Calculated properties

We ran ωB97M-V//r2SCAN+rVV10 on pentakis(dimethylamido)tantalum adsorbed on a full inhibitor layer of acetic acid (bound by AcOH + OH* → C2H3O2* + H2O; 0.7 per nm²) on methylated amorphous SiO2 (a model of SiOCH), with 2.8 Si-CH3 and 1.4 OH per nm² (1.45 nm² cell) (remark: not checked against measurements; one patch of a glass that a learned potential made; the slab may have a lower form) and found that its adsorption energy of the intact molecule, negative when bound is -0.75 eV.